Computed values

Crystal & Space group & Theory & Magnetic moment [μB/atom] \\
\hline
TiP₂OS₆ & Fdd2 & r²SCAN & 0.00 \\